Simulation summary

NaCa<sub>3</sub>Bi<sub>2</sub>H in Immm, (010) face, t<sub>film</sub> = 9.4 Å
functional: HSE06
ionization energy: 2.96 eV

CaCoF<sub>4</sub> in I4<sub>1</sub>/a, (001) face, t<sub>film</sub> = 10.9 Å
functional: r2SCAN
ionization energy: 5.81 eV

SrSeO<sub>4</sub> in I4<sub>1</sub>/a, (001) face, t<sub>film</sub> = 12.1 Å
functional: HSE06
ionization energy: 8.46 eV

Zn<sub>4</sub>O<sub>3</sub>S in I-42m, (100) face, t<sub>film</sub> = 7.2 Å
functional: vdW-DF2
ionization energy: 5.16 eV

LiLa2TaO6 in R-3, (11-20) surface, 5.7 Å film
functional: r2SCAN
ionization energy: 6.00 eV

In<sub>2</sub>TeS in Pmn2<sub>1</sub>, (110) face, t<sub>film</sub> = 12.5 Å
functional: HSE06
ionization energy: 5.40 eV

YInSe<sub>3</sub> in P2<sub>1</sub>/m, (100) face, t<sub>film</sub> = 7.0 Å
functional: HSE06
ionization energy: 6.22 eV

ScSbSe<sub>2</sub>Te in Cm, isolated sheet, 1L nanosheet
functional: rVV10
remark: doubtful
ionization energy: 4.99 eV

ZrTiO<sub>4</sub> in P2<sub>1</sub>, (001) face, t<sub>film</sub> = 5.1 Å
functional: r2SCAN
ionization energy: 4.86 eV

Cs2SeF4Cl2 in I4/m, (101) surface, 5.8 Å film
functional: HISS+SOC
ionization energy: 7.15 eV

Hf<sub>3</sub>TiS<sub>5</sub>Se<sub>3</sub>, neutral vacant selenium site (Vac<sub>Se</sub>) (site 3 of 3) in a sheet, periodic cell with 36 atoms
functional: HISS
remark: doubtful
ionization energy: 6.40 eV

HfSn<sub>4</sub>SSe<sub>9</sub>, isolated sheet
functional: HISS
remark: doubtful
ionization energy: 6.77 eV

BaSn<sub>2</sub>O<sub>3</sub> in Imma, (100) face, t<sub>film</sub> = 9.2 Å
functional: r2SCAN
ionization energy: 4.38 eV

SrCaSn in F-43m, (110) face, t<sub>film</sub> = 10.9 Å
functional: SCAN
ionization energy: 3.31 eV

GaAl<sub>2</sub>As<sub>3</sub> in Cmc2<sub>1</sub>, (100) face, t<sub>film</sub> = 12.0 Å
functional: HLE17
ionization energy: 6.52 eV

Ti<sub>2</sub>N<sub>2</sub>O in Cmc2<sub>1</sub>, (010) face, t<sub>film</sub> = 9.0 Å
functional: HSE06
ionization energy: 5.48 eV

rhombohedral BaBiO<sub>3</sub>, (10-10) face, t<sub>film</sub> = 7.1 Å
functional: HSE06
remark: doubtful: this k-mesh is coarse for a metal
ionization energy: 5.71 eV

ZnMoO<sub>4</sub>, cadmium at the zinc position (Cd<sub>Zn</sub>) in a sheet, 1 of 6 replaced
functional: HISS
remark: doubtful
ionization energy: 9.33 eV

SnGe<sub>2</sub> in I4<sub>1</sub>/amd, (101) face, slab thickness 8.2 Å, H-passivated
functional: r2SCAN
ionization energy: 4.50 eV

MgSnSi<sub>2</sub>O<sub>6</sub> in R3, isolated sheet, 2-layer stack
functional: HSEsol
remark: doubtful
ionization energy: 4.26 eV

CaMgSbI in R-3m, isolated sheet, 1L nanosheet
functional: rVV10
ionization energy: 5.24 eV

Ca<sub>2</sub>HgBr<sub>6</sub> in C2/m, isolated sheet, 3-layer stack
functional: r2SCAN+D3(BJ)-ATM
ionization energy: 7.45 eV

Cs2SiH2F4 in C2/m, (010) surface, 5.9 Å film
functional: PBEsol
ionization energy: 5.37 eV

TaAsO<sub>5</sub> in P4/n, (100) face, t<sub>film</sub> = 16.6 Å
functional: HSE06
ionization energy: 8.88 eV